Calculated properties

Crystal; Case; Theory; Remark; ¹⁷O isotropic hyperfine coupling constant [MHz]; Principal value of A(¹⁷O) with the smallest magnitude [MHz]; ¹⁷O hyperfine coupling Ayy (intermediate-magnitude principal value) [MHz]; Oxygen-17 principal hyperfine parameter A of largest magnitude [MHz]
Ga₂O₃ in the amorphous state; "O atom (neighbours Ga at 1.87 Å (which has 4 O), Ga at 1.90 Å (4 O), Ga at 2.13 Å (4 O); 2.45 Å from the defect) at an O vacancy (charge +1; the missing O was bonded to 3 Ga; nearest metals Ga at 1.8 Å, Ga at 1.9 Å, Ga at 2.6 Å, Ga at 3.1 Å and Ga at 3.5 Å)"; r2SCAN; "not checked against measurements; a learned potential made the glass; this form is never the stable one in HSE06"; -111; -102; -102; -130
low-density a-InGaZnO₄ (ρ = 4.75 g/cm³); "O atom (neighbours Ga at 1.87 Å (which has 3 O), Zn at 1.93 Å (4 O), In at 2.19 Å (5 O), In at 2.63 Å (4 O); 2.85 Å from the defect) at an O vacancy (charge +1; the missing O was bonded to 2 In and 1 Ga; nearest metals Ga at 1.8 Å, In at 2.1 Å, Zn at 3.3 Å, In at 3.5 Å and In at 3.7 Å)"; LAK on r²SCAN geometries; "not checked against measurements; a learned potential made the glass; this form is never the stable one in HSE06"; -95.0; -79.0; -80.0; -128
amorphous In-Ga-Zn oxide (In:Ga:Zn = 2:1:2); "O atom (neighbours Ga at 1.91 Å (which has 4 O), Zn at 2.00 Å (4 O), Zn at 2.08 Å (4 O), In at 2.31 Å (5 O); 2.37 Å from the defect) at interstitial H (charge 0; as H on metal; nearest metals Zn at 1.7 Å, Zn at 2.0 Å, In at 3.1 Å, Ga at 3.1 Å and Zn at 3.3 Å)"; LAK on r²SCAN geometries; "a learned potential made the glass; the structure isn't a minimum in HSE06; this form is never the stable one in HSE06"; -54.0; -28.0; -29.0; -105
amorphous oxide with a metal composition of In:Ga:Zn = 1:1:2; "O atom (neighbours Ga at 1.91 Å (which has 4 O), Zn at 2.00 Å (4 O), In at 2.20 Å (6 O), In at 2.30 Å (4 O); 3.32 Å from the defect) at an O vacancy holding one H (charge 0; as H on metal; the missing O was bonded to 2 In and 2 Zn; nearest metals In at 1.9 Å, Zn at 2.0 Å, Zn at 2.2 Å, In at 2.7 Å and Zn at 3.5 Å)"; HSE06 on r²SCAN geometries; "not checked against measurements; a learned potential made the glass; this form is never the stable one in HSE06"; -48.6; -40.9; -41.1; -63.9
amorphous ternary oxide containing gallium and zinc in a mole ratio of 1 to 5; "O atom (neighbours Zn at 1.86 Å (which has 3 O), Zn at 1.91 Å (4 O), Zn at 1.97 Å (4 O); 2.17 Å from the defect) at an O vacancy holding one H (charge 0; as H on metal; the missing O was bonded to 1 Ga and 3 Zn; nearest metals Ga at 1.7 Å, Zn at 2.2 Å, Zn at 2.3 Å, Zn at 2.7 Å and Zn at 3.3 Å)"; LAK on r²SCAN geometries; "not checked against measurements; a learned potential made the glass; it may ionize in a larger cell; this form is never the stable one in HSE06"; -42.5; -24.1; -24.5; -78.8
amorphous In-Ga-Zn oxide (In:Ga:Zn = 1:3:6); "O atom (neighbours Ga at 1.84 Å (which has 4 O), Zn at 1.88 Å (3 O), Zn at 1.97 Å (5 O); 2.45 Å from the defect) at interstitial H (charge 0; as H on metal; nearest metals Zn at 1.7 Å, Zn at 1.7 Å, Ga at 2.8 Å, Zn at 2.8 Å and Zn at 3.1 Å)"; r2SCAN; "a learned potential made the glass; the structure isn't a minimum in HSE06; this form is never the stable one in HSE06"; -23.2; -2.8; -3.2; -63.7
amorphous Ga-Zn oxide (Ga:Zn = 1:1); "O atom (neighbours Ga at 1.92 Å (which has 3 O), Ga at 1.97 Å (5 O), Zn at 2.01 Å (4 O), Zn at 2.08 Å (5 O); 3.18 Å from the defect) at an O vacancy (charge +1; the missing O was bonded to 1 Ga and 3 Zn; nearest metals Ga at 1.9 Å, Zn at 2.5 Å, Zn at 2.6 Å, Zn at 2.7 Å and Ga at 3.6 Å)"; r2SCAN; "not checked against measurements; a learned potential made the glass; this form is never the stable one in HSE06"; -61.9; -51.3; -51.4; -83.0